DFT results

- Ni5Mg4Ga [P4/m]: GGA-PBE energy of formation -0.23 eV/atom
- In2B2N3P [Cm]: PET-MAD-S 1.6 (machine-learned potential) energy of formation -0.06 eV/atom
- ScZn2 [I4_1/amd]: GGA-PBE energy of formation -0.24 eV/atom
- PdCoOS [R3m]: GGA-PBEsol energy of formation -0.56 eV/atom
- Ag2HgSnSe4 [I-42m]: GGA-PBE (remark: doubtful: it includes the strain energy of another functional's geometry) energy of formation -0.24 eV/atom
- Mn2Ir5AlB2 [P4/mbm]: GGA-PBE energy of formation -0.40 eV/atom
- Ge7Si [P3m1]: GGA-PBEsol energy of formation 0.01 eV/atom
- In2Al5As7 [I-4m2]: PBE+D3 (remark: doubtful: it includes the strain energy of another functional's geometry) energy of formation -0.40 eV/atom
- Sn3GeO8 [Cm]: SevenNet-0 (machine-learned potential) energy of formation -1.59 eV/atom
- ScInSi2O7 [C2]: revPBE (remark: doubtful: it includes the strain energy of another functional's geometry) energy of formation -2.53 eV/atom
- ScInAl2N4 [Aem2]: GGA-PBEsol energy of formation -1.15 eV/atom
- AgAlW2O8 [P2/c]: GGA-PBEsol energy of formation -2.12 eV/atom
- RuCo2NiSi8 [C2/m]: PET-OMat-S (machine-learned potential) energy of formation -0.39 eV/atom
- Ni2PdSn [Fm-3m]: r²SCAN energy of formation -0.18 eV/atom
- Co4NiGe [P-6m2]: DFT-LDA (remark: doubtful: it includes the strain energy of another functional's geometry) energy of formation -0.01 eV/atom
- PtNiGeSi [Pmn2_1]: DFT-LDA energy of formation -0.53 eV/atom
- ordered Hf0.25Zr0.75Se2 [P-43m]: MACE-MPA-0 (machine-learned potential) energy of formation -1.08 eV/atom
- ordered Hf0.25Ti0.75Si0.5Ge0.5 [Pmm2]: GGA-PBE energy of formation -0.45 eV/atom
- PdAu4Cu3Sn4 [C2/m]: DFT-LDA energy of formation -0.13 eV/atom
- Ta5NbC6 [Pmmm]: r2SCAN+rVV10 (remark: doubtful: it includes the strain energy of another functional's geometry) energy of formation -0.71 eV/atom
- Sc2BAlN4 [P4/mmm]: GGA-PBE energy of formation -0.62 eV/atom
- CuCoO2 [P4/mmm]: GGA-PBEsol (remark: not the ground state; doubtful: it includes the strain energy of another functional's geometry) energy of formation -0.57 eV/atom
- FeCrGe [P6_3/mmc]: GGA-PBEsol energy of formation 0.06 eV/atom
- LiNi2Tl [P6_3/mmc]: SevenNet-l3i5 (machine-learned potential) energy of formation 0.05 eV/atom